Computed values

At the PET-OMat-S (machine-learned potential) level, WMoN$_{2}$ [P3m1, #156] (-0.75% biaxial strain in the (0001) plane) shows an E$_{strained}$ − E$_{unstrained}$ of 1.727 meV per atom and a mean biaxial stress (tension positive) of -3.566 GPa. At the GGA-PBEsol level, MgZn$_{3}$O$_{4}$ [P3m1, #156] (+1% biaxial strain in the (0001) plane) shows an E$_{strained}$ − E$_{unstrained}$ of 1.252 meV per atom and a mean biaxial stress (tension positive) of 2.005 GPa. According to SevenNet-l3i5 (machine-learned potential), MnFePtNi [Pmmm, #47] (+6.75% shear strain between [100] and [010]) has an E$_{strained}$ − E$_{unstrained}$ of 11.20 meV per atom and a shear stress τ of 4.364 GPa. At the GGA-PBEsol level, wurtzite indium nitride (-1% uniaxial strain along [0001]) shows an E$_{strained}$ − E$_{unstrained}$ of 0.924 meV per atom and a uniaxial stress (+ tensile, − compressive) of -1.689 GPa. At the PET-OMAD-S (machine-learned potential) level, YNbO$_{4}$ (yttrium niobate) [P2$_{1}$/c, #14] (-1.5% biaxial strain in the (100) plane, other dimensions held) shows an E$_{strained}$ − E$_{unstrained}$ of 7.292 meV per atom and a mean biaxial stress (tension positive) of -6.064 GPa. According to Stillinger-Weber (force field), Cd$_{2}$ZnS$_{2}$Se [P3m1, #156] (+1.2% uniaxial strain along [11-20]) has an E$_{strained}$ − E$_{unstrained}$ of 1.103 meV per atom and a uniaxial stress (+ tensile, − compressive) of 1.213 GPa. According to rigid-ion Morse (force field), Ba$_{2}$TiSnO$_{6}$ [Pmm2, #25] (+1.5% uniaxial strain along [001]) (remark: doubtful) has an E$_{strained}$ − E$_{unstrained}$ of 1.579 meV per atom and a uniaxial stress (+ tensile, − compressive) of 2.485 GPa. According to PET-OMAD-S+D3(BJ) (machine-learned potential), Ga$_{7}$AlP$_{3}$As$_{5}$ [Cm, #8] (+1.6% biaxial strain in the (001) plane) has an E$_{strained}$ − E$_{unstrained}$ of 4.367 meV per atom and a mean biaxial stress (tension positive) of 2.023 GPa. At the CHGNet 0.3.0+D3(BJ) (machine-learned potential) level, Cd$_{7}$HgS$_{8}$ [Cm, #8] (+2% biaxial strain in the (010) plane, other dimensions held) shows an E$_{strained}$ − E$_{unstrained}$ of 7.248 meV per atom and a mean biaxial stress (tension positive) of 2.211 GPa. According to MACE-MPA-0 (machine-learned potential), LaPt$_{4}$In [F$\bar{4}$3m, #216] (+0.5% biaxial strain in the (001) plane) has an E$_{strained}$ − E$_{unstrained}$ of 0.480 meV per atom and a mean biaxial stress (tension positive) of 0.785 GPa. According to SevenNet-l3i5+D3(BJ) (machine-learned potential), Ga2AlAs3 [I-4m2] (+2% uniaxial strain along [110]) has an E$_{strained}$ − E$_{unstrained}$ of 1.475 meV per atom and a uniaxial stress (+ tensile, − compressive) of 1.071 GPa. At the CHGNet 0.3.0+D3(BJ) (machine-learned potential) level, orthorhombic ZnGeN2 [Pna21] (+1.2% biaxial strain in the (001) plane) shows an E$_{strained}$ − E$_{unstrained}$ of 2.576 meV per atom and a mean biaxial stress (tension positive) of 3.021 GPa.